Calculated properties

## reaction Co(EtCp)2* → Co(cyclo[C(CHCH3)CHCHCHCH])(EtCp)* + H* on Si-terminated CoSi2(111) precovered with 4.0 CH3 per nm², 1.49 nm² of surface per periodic cell
rev-vdW-DF2 results
remark: this method missed its lab check on clean surfaces' barriers; includes a transfer of charge that depends on the cell, and is probably overstated
activation energy from the adsorbed reactant: 1.13 eV

## splitting of surface-bound HCHO into surface-bound CH2 and one oxygen adatom on rhodium (111) precovered with methylcyclopentadienyl at an areal density of 1.9 nm⁻², 1.57 nm² of surface per periodic cell
rev-vdW-DF2 results
remark: this method missed its lab check on clean surfaces' barriers
activation energy from the adsorbed reactant: 1.05 eV
reverse barrier height, E_b,rev, from products at infinite separation on the surface: 1.32 eV

## reaction Al(C2H5)2(Cp)* → Al(C2H5)(Cp)* + C2H5* on Al/Cu-terminated η2-CuAl(001) (axes b < c < a)
rev-vdW-DF2 results
remark: this method missed its lab check; an adsorbate's ring lies on the surface, and has nearly left its metal
activation energy from the adsorbed reactant: 0.24 eV

## reaction cyclo[C(CH3)CH2CH2CHCH]* → MeCpH* + H* on Hf/N-terminated HfN(100), MeCpH: 1-methylcyclopentadiene
optB88-vdW//rev-vdW-DF2 results
remark: the same calculation in rev-vdW-DF2 missed its lab check
activation energy from the adsorbed reactant: 1.17 eV

## reaction Ni(iPr-amd)2* → Ni(CH3CH(CH3)NC(CH2)NCH(CH3)CH3)(iPr-amd)* + H* on Ni/Si-terminated NiSi(111) precovered with 1.3 N(CH3)2 per nm², 1.54 nm² cell, iPr-amd: N,N'-diisopropylacetamidinate
r2SCAN+rVV10//rev-vdW-DF2 results
remark: the same calculation in rev-vdW-DF2 missed its lab check on clean surfaces' barriers; the layer rearranges into a higher form than its reference, and a lower one may exist
activation energy from the adsorbed reactant: 1.17 eV

## splitting of surface-bound HCOOH into surface-bound COOH and H on the molybdenum (110) surface already carrying 2.3 cyclopentadienyl ligands per square nanometer, 1.75 nm² of surface per periodic cell
rev-vdW-DF2 results
remark: this method missed its lab check on clean surfaces' barriers; the barrier may be too high, as the path starts above the reactants' lowest state
activation energy from the adsorbed reactant: 0.35 eV

## reaction Ru(cymene)(tmm)* → Ru(cyclo[C(C(CH3)2)CHCHC(CH3)CHCH])(tmm)* + H* on Ru(0001) precovered with 7.5 O per nm², 1.59 nm² cell, cymene: p-cymene, tmm: trimethylenemethane
optB88-vdW//rev-vdW-DF2 results
remark: the same calculation in rev-vdW-DF2 missed its lab check on clean surfaces' barriers; the barrier may be too high, as the path starts above the reactants' lowest state
activation energy from the adsorbed reactant: 1.44 eV
ΔE_a,app (covered − clean), with gas-phase reference states: 1.16 eV

## cyclo[C(CH3)CH(O)CHCHCH]* → (MeCp)* + O* on the Ir(100) surface
optB88-vdW//rev-vdW-DF2 results
remark: the same calculation in rev-vdW-DF2 missed its lab check
activation energy from the adsorbed reactant: 0.62 eV

## splitting of adsorbed Ta(CH3)2(NH)Cl2 into adsorbed Ta(CH3)2NCl2 and one hydrogen adatom on the nitrogen-terminated (10-11) plane of epsilon-phase TaN
r2SCAN+rVV10//rev-vdW-DF2 results
remark: the same calculation in rev-vdW-DF2 missed its lab check; the barrier may be far too high, as the path may not begin at the reactant's lowest pose
activation energy from the adsorbed reactant: 1.02 eV

## the reaction WO2Cl2* → WO2Cl* + Cl* on Si-terminated tetragonal WSi2(112) precovered with 5.6 I per nm², 1.24 nm² cell
r2SCAN+rVV10//rev-vdW-DF2 results
remark: the same calculation in rev-vdW-DF2 missed its lab check on clean surfaces' barriers; the surface itself rearranges; the layer rearranges into a lower form than its reference; an adsorbed state may be short-lived; the saddle has no imaginary mode on a rigid slab; counts from the reactant's rearranged layer; the top may be too high, as its layer is in a higher form than the reactant's; may include a further rebuilding of the surface
activation energy from the adsorbed reactant: 0.55 eV

## the reaction Ti(CH3)2Cp2* → Ti(CH2)(CH3)Cp2* + H* on Si-terminated C54-TiSi2(111) precovered with 8.8 Si per nm², 1.82 nm² cell
rev-vdW-DF2 results
remark: this method missed its lab check on clean surfaces' barriers; a pose with a barely broken bond is lower; an adsorbed state may be short-lived; the search may have missed a lower arrangement of the layer; only an estimate, as no saddle converged
activation energy from the adsorbed reactant: 0.60 eV

## C2H5* → CH3* + CH2* on aluminum-terminated D0₂₃-phase ZrAl3(110)
rev-vdW-DF2 results
remark: this method missed its lab check
activation energy from the adsorbed reactant: 1.77 eV